Simulation summary

We ran PBE+D3(BJ) on NbMoS2Se2 (space group P-6m2) (remark: doubtful) and found that its density of states within about 0.4 eV of the Fermi level is 0.422 states/eV per atom.
We ran PBEsol on Pt-site Ag (next to 8 Fe, 2 Ni and 2 Pt) in NiPt2CoFe4 (space group Cm) (25% Ag doping) and found that its density of states within about 0.4 eV of the Fermi level is 0.887 states/eV per atom, its spin polarisation near the Fermi level is -38.14 %, its net spin moment of the cell is 26.69 μB and its largest spin moment on one atom is 2.783 μB.
We ran PBE on a neutral Si-on-Co antisite defect in NiCoSi4 (space group C2/m) (periodic cell with 36 atoms) and found that its density of states within about 0.4 eV of the Fermi level is 0.281 states/eV per atom.
When a neutral Cs-site vacancy in cesium superoxide (space group I4/mmm) (24-atom simulation cell, -2% equibiaxial strain parallel to (001)) is calculated with PBEsol, the density of states within about 0.4 eV of the Fermi level is 1.523 states/eV per atom.
When In2HfN3 (space group Immm) is calculated with PBEsol, the density of states within about 0.4 eV of the Fermi level is 0.323 states/eV per atom, the Drude plasma energy (mean over directions) is 3.637 eV and the resistivity times mean free path, ρλ (mean over directions) is 18.24 10⁻¹⁶ Ω m².
We ran PBEsol on B2 LuMg and found that its density of states within about 0.4 eV of the Fermi level is 0.966 states/eV per atom.
When C-site N (site 1 of 3) in tetratantalum hafnium pentacarbide (space group R-3m) (1 out of 20) is calculated with r2SCAN+SOC, the density of states within about 0.4 eV of the Fermi level is 0.271 states/eV per atom.
We ran LDA on a neutral As-site vacancy (site 3 of 6) in InAlSc3YAs6 (space group Pmm2) (periodic cell with 24 atoms) and found that its density of states within about 0.4 eV of the Fermi level is 0.362 states/eV per atom.
We ran r2SCAN on Nb substituting for Ti in TiAl (space group C2/m) (1 in 18) and found that its density of states within about 0.4 eV of the Fermi level is 0.618 states/eV per atom.
We ran r2SCAN on Ni2V2ScN5 (space group Cmmm) and found that its density of states within about 0.4 eV of the Fermi level is 0.562 states/eV per atom.
We ran PBEsol on PtMg2Li (space group R-3m) (+2% biaxial strain in the (111) plane) and found that its density of states within about 0.4 eV of the Fermi level is 0.355 states/eV per atom.
When Ni-site Pd (next to 4 Ni and 8 Zn) in Zn6AuNi5 (space group Pmmm) (1 out of 10) is calculated with PBEsol, the density of states within about 0.4 eV of the Fermi level is 0.341 states/eV per atom.
When PbSn2Ge8Si3 (space group Cm) is calculated with PBE (remark: doubtful), the density of states within about 0.4 eV of the Fermi level is 0.108 states/eV per atom.
When W2TiMoSe8 (space group Pmm2) is calculated with rev-vdW-DF2, the density of states within about 0.4 eV of the Fermi level is 0.320 states/eV per atom and the energy of mixing from WMoSe4 and WTiSe4 in the Pmma structure is 1.844 meV/atom.
When CoPdTe4 (space group P2/m) (under -1.6% of biaxial strain in the (001) plane ({10-10} on the underlying hexagonal axes)) is calculated with LDA, the density of states within about 0.4 eV of the Fermi level is 0.435 states/eV per atom.
We ran LAK on a substitutional Nb dopant in bcc iron (1 out of 32) and found that its density of states within about 0.4 eV of the Fermi level is 0.570 states/eV per atom, its spin polarisation near the Fermi level is -55.05 %, its net spin moment of the cell is 77.99 μB and its largest spin moment on one atom is 2.711 μB.
We ran r2SCAN on Co-site Ni in Co2CsAs2 (space group I4/mmm) (1 out of 10) and found that its density of states within about 0.4 eV of the Fermi level is 0.592 states/eV per atom.
When BaSn5 (space group P6/mmm) is calculated with PBEsol (remark: doubtful), the density of states within about 0.4 eV of the Fermi level is 0.424 states/eV per atom.
We ran PBE on RuWO4 (space group Cmmm) (-2% biaxial strain in the (010) plane, {110} in the parent tetragonal cell) and found that its density of states within about 0.4 eV of the Fermi level is 0.453 states/eV per atom.
We ran PBE on ordered TiSi0.5Ge0.5 (space group Pmmm) and found that its density of states within about 0.4 eV of the Fermi level is 0.632 states/eV per atom.
When N-site B (next to 2 Ti and 4 Zr) in ZrTi2CN2 (space group I4mm) (1 out of 10) is calculated with r2SCAN, the density of states within about 0.4 eV of the Fermi level is 0.320 states/eV per atom.
We ran GFN1-xTB (tight binding) on Bi substituting for Ti in a sheet of TiSe2 (25% Bi) and found that its density of states within about 0.4 eV of the Fermi level is 1.103 states/eV per atom.
When Pt4Pd2Ge3 (space group Amm2) is calculated with AM05, the density of states within about 0.4 eV of the Fermi level is 0.228 states/eV per atom.
When Si substituting for Al (site 4 of 4) in TiTaAl4 (space group Amm2) (1 in 24) is calculated with PBEsol, the density of states within about 0.4 eV of the Fermi level is 0.451 states/eV per atom.
When C-site B in ordered Si1.5Ge0.5C (space group I-4m2) (1 out of 10) is calculated with r2SCAN, the density of states within about 0.4 eV of the Fermi level is 0.167 states/eV per atom.
When a neutral C-site vacancy (site 1 of 4) in Ta5Zr2C7 (space group P-1) (periodic cell with 28 atoms) is calculated with r2SCAN, the density of states within about 0.4 eV of the Fermi level is 0.283 states/eV per atom.
We ran PBEsol on a neutral N vacancy (next to 4 Hf and 2 Zr) in Hf3ZrC2N2 (space group Pm) (32-atom cell) and found that its density of states within about 0.4 eV of the Fermi level is 0.233 states/eV per atom.
When Ta3Nb2VN6 (space group P3) is calculated with PBE, the density of states within about 0.4 eV of the Fermi level is 0.177 states/eV per atom and the energy of mixing from TaVN2 and TaNbN2 in the P-6 structure is 1.361 meV/atom.
We ran LDA on Te-site Bi (site 3 of 5) in Ge2InSbTe5 (space group P3m1) (1 out of 20) and found that its density of states within about 0.4 eV of the Fermi level is 0.338 states/eV per atom.
We ran PBEsol on Mn3SeTe2 (space group P-3m1) and found that its density of states within about 0.4 eV of the Fermi level is 0.727 states/eV per atom, its spin polarisation near the Fermi level is -36.68 % and its largest spin moment on one atom is 3.940 μB.
We ran r2SCAN on B-site S (9-fold site) in RuNbB (space group P-62m) (16.7% S doping) and found that its density of states within about 0.4 eV of the Fermi level is 0.516 states/eV per atom.
When Ir-site Ni in Al2RhIrRu2Ti2 (space group I4mm) (1 out of 4) is calculated with BLYP, the density of states within about 0.4 eV of the Fermi level is 0.359 states/eV per atom.